First-principles data

According to DD-PBE0 on HSE06 geometries, W<sub>Si</sub> in 4H-SiC (4H polytype, charge 0, spin 1, on the quasi-cubic site of Si, about C3v symmetry, nucleus: C with 3 Si at 1.86 to 1.87 Å and 1 W at 2.02 Å, 2.02 Å from the atom with the most spin, mean of 3 alike) has an isotropic ¹³C hyperfine coupling constant of -11.3 MHz, a ¹³C anisotropic hyperfine parameter b (A∥ = a + 2b) of 0.69 MHz and a site spin magnetisation (Voronoi-cell integration) of 0.054 electrons.